Compound, Space group, Theory, Lowest optical phonon frequency at Γ (imaginary shown as negative) [1/cm]
tetragonal intermetallic CoPd₃Ni₄, P4/mmm, r²SCAN, -81.60